Computed values

[PBEsol+D3] (1 0 0) BaMgBiF surface in P4/nmm, t_film = 9.3 Å: ionization energy = 2.86 eV